First-principles data

With DD-RSH-CAM with spin-orbit coupling, we obtain for tin(II) fluoride (Pbcn) a calculated band gap of 5.5 eV.
With r²SCAN, we obtain for a (011)-oriented MoHfN3 surface (Cmcm) a work function of 4.8 eV.
Calculations on MnAg2Na4Cl8 (Pmmm) with r2SCAN+rVV10 yield a density of 3.20 g/cm³, an energy above competing phases of 12 meV/atom and a cohesive energy of 3.30 eV/atom.
Calculations on Mg3CaTe4 (R-3m) with r²SCAN yield an energy of formation of -1.2 eV/atom.
With r2SCAN+rVV10, we obtain for germanium (Cmcm) a bulk modulus of 64 GPa. As measured, Ge (phase not stated) has a bulk modulus of 75.4 GPa (273 K, cubic, from single-crystal elastic constants).
Calculations on PbPt24Ni6Ho (Pm-3m) with r²SCAN yield a density of 18.59 g/cm³ and a states at Fermi level of 0.886 per eV per atom.
Calculations on a (111)-oriented dizirconium silicide surface (I4/mcm) with r²SCAN yield a surface energy of 2.2 J/m2.
With r²SCAN, we obtain for Al2Ga2Pr (I4/mmm) a volume of 20 Å³/atom.
With r2SCAN+D4, we obtain for zirconium tritelluride (C2/m) a net moment of 0.0 μB/atom.
With HSE06, we obtain for AgAu2In3O6 (C2/m) a calculated band gap of 1.2 eV.
Calculations on Ti3Cu2O (P4132) with r²SCAN yield a shear modulus of 91 GPa and a Young's modulus of 229 GPa.
Calculations on Y4KGe5 (Cmcm) with PBEsol yield a density of 5.34 g/cm³, an energy above competing phases of 33 meV/atom and a states at Fermi level of 0.52 per eV per atom.
With r²SCAN, we obtain for a (101)-oriented Zr2Ge surface (I4/mcm) a work function of 3.4 eV.
With r²SCAN, we obtain for a (2-31)-oriented Zn12CuTlS14 surface (P1) a surface energy of 0.5 J/m2.
With r²SCAN, we obtain for a (10-10)-oriented IrMgB surface (P6222) a surface energy of 1.6 J/m2.
Calculations on Cu3Al (Pmmn) with r2SCAN+rVV10 yield a bulk modulus of 157 GPa.